Calculated properties

monoclinic Sb₄Se₃Te₂S (Cm)
functional: PBE+D3(BJ)
ΔE_mix vs. P-1 Sb₄Se₃Te₃ and P-1 Sb₄Se₃S₃: 7.139 meV atom⁻¹